First-principles data

1. ZnCoFe4O8 (F-43m), (110) surface, on: cation: r2SCAN+U (remark: with the H2O split) energy change upon H2O adsorption on a metal or metalloid ion -2.01 eV, H2O adsorption energy minus NH3 adsorption energy on a metal/metalloid cation -0.22 eV
2. V2BiGdO8(1 0 0) slab (I-4m2): r2SCAN+U energy change upon H2O adsorption on a metal or metalloid ion -0.86 eV, energy change upon NH3 adsorption on a metal or metalloid ion -1.00 eV, H2O adsorption energy minus NH3 adsorption energy on a metal/metalloid cation 0.13 eV
3. alpha-V2CoO6(2 0 1) slab: r2SCAN+U energy change upon H2O adsorption on a metal or metalloid ion -1.24 eV, energy change upon NH3 adsorption on a metal or metalloid ion -1.24 eV, H2O adsorption energy minus NH3 adsorption energy on a metal/metalloid cation 0.00 eV
4. MgZn4O5 (P3m1), (11-20) surface: r²SCAN energy change upon H2O adsorption on a metal or metalloid ion -1.56 eV, energy change upon NH3 adsorption on a metal or metalloid ion -1.50 eV, H2O adsorption energy minus NH3 adsorption energy on a metal/metalloid cation -0.07 eV
5. Ta4Sr5O15(0001) slab (P-3m1): r²SCAN energy change upon H2O adsorption on a metal or metalloid ion -0.94 eV, energy change upon CO adsorption on a metal or metalloid ion -0.33 eV, CO adsorption energy minus H2O adsorption energy on a metal/metalloid cation 0.61 eV
6. Mo9O26(0 1 0) slab (P2/c): r2SCAN+U energy change upon H2O adsorption on a metal or metalloid ion -0.78 eV, energy change upon CO adsorption on a metal or metalloid ion -0.34 eV, CO adsorption energy minus H2O adsorption energy on a metal/metalloid cation 0.44 eV
7. USrO4(01-12) slab (R-3m): r²SCAN (remark: with the H2O split) energy change upon H2O adsorption on a metal or metalloid ion -0.97 eV, H2O adsorption energy minus NH3 adsorption energy on a metal/metalloid cation -0.35 eV
8. Mo4Gd2O15(1 -1 0) slab (P-1): r2SCAN+U energy change upon H2O adsorption on a metal or metalloid ion -0.97 eV, energy change upon NH3 adsorption on a metal or metalloid ion -1.06 eV, H2O adsorption energy minus NH3 adsorption energy on a metal/metalloid cation 0.09 eV
9. fergusonite LuNbO4 (C2/c), (010) surface: r²SCAN energy change upon H2O adsorption on a metal or metalloid ion -0.99 eV, energy change upon NH3 adsorption on a metal or metalloid ion -1.03 eV, H2O adsorption energy minus NH3 adsorption energy on a metal/metalloid cation 0.05 eV
10. MoGd2O6(4 2 -1) slab (C2/c): r2SCAN+U energy change upon H2O adsorption on a metal or metalloid ion -1.41 eV, energy change upon NH3 adsorption on a metal or metalloid ion -1.26 eV, H2O adsorption energy minus NH3 adsorption energy on a metal/metalloid cation -0.14 eV
11. VKSi2O6(1 1 0) slab (C2/c), on: cation: r2SCAN+U energy change upon H2O adsorption on a metal or metalloid ion -0.86 eV, energy change upon NH3 adsorption on a metal or metalloid ion -1.04 eV, H2O adsorption energy minus NH3 adsorption energy on a metal/metalloid cation 0.18 eV
12. delafossite ScCuO2(11-20) slab (R-3m), on: cation: r²SCAN energy change upon H2O adsorption on a metal or metalloid ion -1.22 eV, energy change upon NH3 adsorption on a metal or metalloid ion -1.16 eV, H2O adsorption energy minus NH3 adsorption energy on a metal/metalloid cation -0.05 eV
13. Ti4CaSr3O12(2 0 -1) slab (C2): r²SCAN energy change upon H2O adsorption on a metal or metalloid ion -1.09 eV, energy change upon NH3 adsorption on a metal or metalloid ion -0.93 eV, H2O adsorption energy minus NH3 adsorption energy on a metal/metalloid cation -0.16 eV
14. SnTiZr2O8(0 0 1) slab (P2): r²SCAN (remark: with the H2O split) energy change upon H2O adsorption on a metal or metalloid ion -1.70 eV, H2O adsorption energy minus NH3 adsorption energy on a metal/metalloid cation -0.16 eV
15. NiAsO3(0001) slab (P-31m), on: cation: r2SCAN+U (remark: with the H2O split) energy change upon H2O adsorption on a metal or metalloid ion -2.43 eV